## tetragonal InGaP2(100) [zincblende (110)]/rhombohedral AlF3(10-14) heterojunction
r²SCAN+rVV10 with HSE06 band edges results
valence offset (film less substrate): 6.53 eV
conduction offset (film less substrate): -2.44 eV

## tetragonal TeO2(101)/orthorhombic Si2N2O(010) heterojunction
r²SCAN+rVV10 with HSE06 band edges results
valence offset (film less substrate): 0.90 eV
conduction offset (film less substrate): -1.62 eV

## P63mc CdS(10-10) on I-42d CuInSe2(101)
r²SCAN+rVV10 with HSE06 band edges results
remark: this method missed its lab check
valence offset (film less substrate): -1.35 eV
conduction offset (film less substrate): 0.10 eV
experiment: the interface of CdS with CuInSe2: valence band offset = 0.8 eV (CuInSe2's edge is the higher, film, Cu-poor polycrystalline CuInSe2, chemical-bath CdS, S/Se intermixed interface, photoelectron spectroscopy), conduction band offset = 0.31 eV (in size, (001) face, CdS on decapped CuInSe2(001), photoemission)

## hexagonal CdS(0001)B/cubic InAs(111)A heterojunction
r²SCAN+rVV10 with HSE06 band edges results
valence offset (film less substrate): -1.09 eV
conduction offset (film less substrate): 0.81 eV

## cubic SrZrO3(110)/cubic ZrOS(110) heterojunction
r²SCAN+rVV10 with HSE06 band edges results
valence offset (film less substrate): -1.25 eV
conduction offset (film less substrate): 0.11 eV

## cubic RbCl(110)/tetragonal CuAlS2(110) heterojunction
r²SCAN+rVV10 with HSE06 band edges results
valence offset (film less substrate): -2.10 eV
conduction offset (film less substrate): 1.05 eV

## tetragonal CdSnP2(100)/cubic GaAs(100) heterojunction, coincidence cell 2
HSE06 results
remark: not checked against measurements
valence offset (film less substrate): -0.36 eV
conduction offset (film less substrate): -0.49 eV

## chalcopyrite CuInTe2(110)/cubic GaSb(110) heterojunction
r²SCAN+rVV10 with dielectric-dependent hybrid r²SCAN band edges results
valence offset (film less substrate): -0.28 eV

## Cc Cu2GeSe3(010) on F-43m NbRuSb(110)
r²SCAN+rVV10 with HSE06 band edges results
valence offset (film less substrate): 0.01 eV
conduction offset (film less substrate): -0.50 eV

## orthorhombic SnWO4(010)/rhombohedral NaN3(01-12) heterojunction
r²SCAN+rVV10 with HSE06 band edges results
valence offset (film less substrate): 1.03 eV
conduction offset (film less substrate): -2.43 eV

## rhombohedral SrCN2(01-12)/cubic La2O3(110) heterojunction
r²SCAN+rVV10 with HSE06 band edges results
valence offset (film less substrate): 1.11 eV
conduction offset (film less substrate): 0.61 eV

## trigonal MgBe2N2(10-11)/monoclinic La2SiO5(10-1) heterojunction
r²SCAN+rVV10 with HSE06 band edges results
valence offset (film less substrate): 2.36 eV
conduction offset (film less substrate): 1.54 eV